Aluminum-site hafnium (Hf_Al) in B8 aluminum arsenide (substituted fraction x = 1/18) was studied in DFT-r2SCAN (remark: doubtful), where its DOS within ~0.4 eV of EF equals 0.111 states/eV per atom. rhombohedral As4GaIn6P3 in R3m was studied in DFT-r2SCAN, where its lattice parameter along the a axis equals 4.214 Å and its length of lattice vector c equals 72.33 Å. trigonal CoAuCuSn3 intermetallic in P-3m1 was studied in r²SCAN-L, where its DOS within ~0.4 eV of EF equals 0.514 states/eV per atom. The (110) surface of Ti2Nb2CN3 in P4/mmm (10.8 Å film) was studied in DFT-PBEsol, where its DOS within ~0.2 eV of EF equals 0.400 states/eV per atom.